Crystal  Space group  Theory  Result
cubic HfOS  P2₁3  r2SCAN with spin-orbit coupling  spin-orbit split-off energy ΔSO (r2SCAN) 0.204 eV; r2SCAN spin splitting at the valence band maximum 0.000 meV; CB-edge spin splitting Δc from r2SCAN 74 meV; valley splitting at the valence band maximum (r2SCAN) 0.000 meV
tetragonal Be₂TeSe  I4̄2d  r2SCAN with spin-orbit coupling  spin-orbit split-off energy ΔSO (r2SCAN) 0.698 eV; r2SCAN spin splitting at the valence band maximum 0.000 meV; linear-in-k spin-splitting parameter of the valence band edge from r²SCAN 0.06 eV Å; Rashba contribution to the spin texture at the valence band edge (r2SCAN) 0.00 %; proportion of spin along one axis at the top of the valence band (r2SCAN meta-GGA) 50 %
Cd4TeSe3  I-42m  r2SCAN with spin-orbit coupling  spin-orbit split-off energy ΔSO (r2SCAN) 0.494 eV; r2SCAN spin splitting at the valence band maximum 0.000 meV; CB-edge spin splitting Δc from r2SCAN 0.000 meV; linear-in-k spin-splitting parameter of the conduction band edge from r²SCAN 0.00 eV Å; Rashba contribution to the spin texture at the conduction band edge (r2SCAN) 0.00 %
AgGaTe2  I-42d  r2SCAN with spin-orbit coupling  spin-orbit split-off energy ΔSO (r2SCAN) 0.682 eV; r2SCAN spin splitting at the valence band maximum 14 meV; linear-in-k spin-splitting parameter of the valence band edge from r²SCAN 0.44 eV Å; Rashba contribution to the spin texture at the valence band edge (r2SCAN) 0.00 %; proportion of spin along one axis at the top of the valence band (r2SCAN meta-GGA) 50 %
tetragonal CdCu₂SiSe₄  I4̄2m  r2SCAN with spin-orbit coupling  spin-orbit split-off energy ΔSO (r2SCAN) 0.119 eV; r2SCAN spin splitting at the valence band maximum 0.000 meV; linear-in-k spin-splitting parameter of the valence band edge from r²SCAN 0.01 eV Å; Rashba contribution to the spin texture at the valence band edge (r2SCAN) 0.00 %; CB-edge spin splitting Δc from r2SCAN 0.000 meV
monoclinic In₂Ag₂Te₃S  C2  r2SCAN with spin-orbit coupling  spin-orbit split-off energy ΔSO (r2SCAN) 0.483 eV; r2SCAN spin splitting at the valence band maximum 8 meV; linear-in-k spin-splitting parameter of the valence band edge from r²SCAN 0.51 eV Å; Rashba contribution to the spin texture at the valence band edge (r2SCAN) 75 %; proportion of spin along one axis at the top of the valence band (r2SCAN meta-GGA) 71 %
HgZn3Te4  P-43m  r2SCAN with spin-orbit coupling  spin-orbit split-off energy ΔSO (r2SCAN) 0.850 eV; r2SCAN spin splitting at the valence band maximum 0.000 meV; CB-edge spin splitting Δc from r2SCAN 0.000 meV; linear-in-k spin-splitting parameter of the conduction band edge from r²SCAN 0.00 eV Å; Rashba contribution to the spin texture at the conduction band edge (r2SCAN) 0.00 %
cubic Ca₃SrO₄  Pm3̄m  r2SCAN with spin-orbit coupling  spin-orbit split-off energy ΔSO (r2SCAN) 0.104 eV; r2SCAN spin splitting at the valence band maximum 0.000 meV; linear-in-k spin-splitting parameter of the valence band edge from r²SCAN 0.00 eV Å; Rashba contribution to the spin texture at the valence band edge (r2SCAN) 0.00 %; energy of the split-off conduction band above the conduction band edge with the r²SCAN meta-GGA 0.004 eV
tetragonal CdCuAgSiTe₄  I4̄  r2SCAN with spin-orbit coupling  spin-orbit split-off energy ΔSO (r2SCAN) 0.533 eV; r2SCAN spin splitting at the valence band maximum 0.000 meV; linear-in-k spin-splitting parameter of the valence band edge from r²SCAN 0.21 eV Å; Rashba contribution to the spin texture at the valence band edge (r2SCAN) 0.00 %; CB-edge spin splitting Δc from r2SCAN 0.000 meV
cubic Cd₃MgTe₄  P4̄3m  r2SCAN with spin-orbit coupling  spin-orbit split-off energy ΔSO (r2SCAN) 0.828 eV; r2SCAN spin splitting at the valence band maximum 0.000 meV; CB-edge spin splitting Δc from r2SCAN 0.000 meV; linear-in-k spin-splitting parameter of the conduction band edge from r²SCAN 0.00 eV Å; Rashba contribution to the spin texture at the conduction band edge (r2SCAN) 0.00 %
CdZnTe2  I-42d  r2SCAN with spin-orbit coupling  spin-orbit split-off energy ΔSO (r2SCAN) 0.849 eV; r2SCAN spin splitting at the valence band maximum 0.000 meV; linear-in-k spin-splitting parameter of the valence band edge from r²SCAN 0.07 eV Å; Rashba contribution to the spin texture at the valence band edge (r2SCAN) 0.00 %; proportion of spin along one axis at the top of the valence band (r2SCAN meta-GGA) 50 %